Simulation summary

Compound	Symmetry	System	Functional	Remark	Result
α-quartz SiO₂	P3₂21	Al_Si–Hᵢ center, total magnetic moment 1 μB for q = +1 and 0 μB for q = 0	HSE06	-	mass-weighted displacement ΔQ between charge states +1 and 0 2.43 amu^½ Å; largest single-atom relaxation between charge states +1 and 0 0.25 Å
wurtzite GaN	P6₃mc	Ge_Ga–Li_Ga center, total magnetic moment 1 μB for q = 0 and 0 μB for q = -1	DD-r²SCAN	-	mass-weighted displacement ΔQ between charge states 0 and -1 1.86 amu^½ Å; largest single-atom relaxation between charge states 0 and -1 0.23 Å
O interstitial near the amorphous HfO₂/amorphous Al₂O₃ interface	-	1.5 Å inside a-Al₂O₃ from interface 1, coordinated by 2 O (q = +2) or by 2 Al and 1 Hf (q = -2)	HSE06	one site in one model; not converged with the cell's size; this method missed its lab check; includes rebonding	mass-weighted displacement ΔQ between charge states 0 and -2 16.1 amu^½ Å
monoclinic ZrO2	P21/c	Tc on Zr's site, net spin 3 μB at charge 0 and 2 μB at charge -1	HISS	-	mass-weighted displacement ΔQ between charge states 0 and -1 1.28 amu^½ Å; largest single-atom relaxation between charge states 0 and -1 0.13 Å
an O vacancy near the interface of SiO2 on the polar faces of 4H-SiC (model 3)	-	3.8 Å into the amorphous SiO2 from interface 1, the Si face, (0001), of 4H-SiC against SiO2, at a site bonded to 2 Si	HSE06	one site in one model; a metastable level; includes a wider rearrangement of the stack; the carrier is trapped on other atoms nearby; its rebonding leaves an atom further out short of a bond; not converged with the cell's size; this method missed its lab check	mass-weighted displacement ΔQ between charge states +2 and +1 2.7 amu^½ Å
diamond cubic Si	-	S_Si–S_Si center, total magnetic moment 1 μB for q = +1 and 0 μB for q = 0	HSE06	depends on the cell's size	mass-weighted displacement ΔQ between charge states +1 and 0 0.41 amu^½ Å; largest single-atom relaxation between charge states +1 and 0 0.02 Å
4H-SiC	-	Mg_Si–Hᵢ center, k-type Si site, M = 2 μB (q = +1), M = 1 μB (q = 0), metastable structure at q = +1	r2SCAN	one charge would lose its carrier to a band	mass-weighted displacement ΔQ between charge states +1 and 0 0.72 amu^½ Å; largest single-atom relaxation between charge states +1 and 0 0.12 Å
orthorhombic hafnium oxide (HfO₂)	Pca2₁	Oᵢ defect, spin-polarized, total moment 0 μB at charge state +2 and 1 μB at charge state +1, not the lowest-energy structure but a metastable one at charge state +1	HSE06	one charge is never the lowest (negative U)	mass-weighted displacement ΔQ between charge states +2 and +1 3.88 amu^½ Å; largest single-atom relaxation between charge states +2 and +1 0.36 Å